DFT results

| formula | space group | case | functional | remark | result |
|---|---|---|---|---|---|
| monoclinic W6Si3C2N | P2 | (001) in-plane biaxial strain of +1% | HSE | - | electronic density of states near the Fermi level (within about 0.4 eV) 0.332 states/eV per atom; strain-induced change in total energy 3.675 meV/atom; avg. in-plane stress (+ = tension) 4.563 GPa |
| monoclinic C18H8N4Se2 | C2/m | pressure: 1 GPa | LDA | - | electronic density of states near the Fermi level (within about 0.4 eV) 0.167 states/eV per atom |
| VMnPt4Al2 | P4mm | +1.5% shear strain between [100] and [001] | HSE | - | magnetic moment per atom 0.00 μB per atom |
| trigonal Nb2C | P-3m1 | (11-20) in-plane biaxial strain of -1% | MACE-MPA-0 (machine-learned potential) | - | strain-induced change in total energy 3.679 meV/atom; avg. in-plane stress (+ = tension) -4.292 GPa |
| orthorhombic Pb3Se4 | Pbam | - | r²SCAN | - | E_form -0.43 eV atom⁻¹ |
| monoclinic C8H6S2 | P21/c | +1.5% strain applied along the [001] axis | SCAN | - | average electron effective mass 2.88 m_e |
| tetragonal Cu4MnTe4 | I-42m | - | SCAN | - | calculated electronic band gap 0.00 eV |
| trigonal Y2CF2 | P-3m1 | - | GGA-PBEsol | - | mean atomic volume 14.4 A^3/atom |
| triclinic Al2SSeTe | P1 | ordered P1 structure with 52% unlike-atom pairs | r2SCAN50 | - | threshold energy for strong absorption (10 per micrometer) 6.141 eV; reflectance (589 nm) 13.33 %; n(589 nm) 2.150; imaginary part of the refractive index at 589 nm 0.000; n(193 nm) 3.217; imaginary part of the refractive index at 193 nm 0.341 |
| orthorhombic Ga4PAsSb2 | Amm2 | pressure: 1.5 GPa | LDA | doubtful: the gap is so narrow that the bands may be crossed or inverted | calculated direct gap Eg,dir 0.120 eV |
| tetragonal CrPt2In | P4/mmm | +2.4% biaxial strain parallel to (001), zero out-of-plane strain | GGA-PBEsol | - | largest on-site spin moment 3.577 μ_B; strain-induced change in total energy 20.41 meV/atom; avg. in-plane stress (+ = tension) 8.058 GPa |
| rhombohedral Y3Ga2Al2N7 | R3m | - | HSE | - | calculated direct gap Eg,dir 1.949 eV; reciprocal of the direction-averaged inverse hole effective mass 0.497 m_e |
| tetragonal SiGe3 | P-4m2 | - | SCAN | doubtful: it includes the strain energy of another functional's geometry | E_form 0.02 eV atom⁻¹ |
| tetragonal Sc3Ag2 | I4/mmm | - | WC | - | electronic density of states near the Fermi level (within about 0.2 eV) 1.269 states/eV per atom |
| tetragonal MnFeSe2 | P-4m2 | under uniaxial strain of +3% in the [001] direction, other dimensions fixed | PBEsol+DMFT | - | calculated electronic band gap 0.00 eV |
| orthorhombic CoRhPt4 | Cmmm | - | GGA-PBEsol | - | calculated electronic band gap 0.00 eV |